| Crystal | Space group | Theory | Magnetic moment per atom [Bohr magnetons per atom] |
|---|---|---|---|
| antiperovskite manganese nickel nitride | - | r2SCAN meta-GGA | 0.00 |
| Ti2VMo2 | I4mm | r2SCAN meta-GGA | 0.00 |